DFT results

We ran DFT (PBE) on LiSrP [P63/mmc] and found that its ρ is 3.12 g/cm^3, its formation energy with respect to competing phases is -60 meV per atom and its cohesive energy of the solid is 3.24 eV/atom.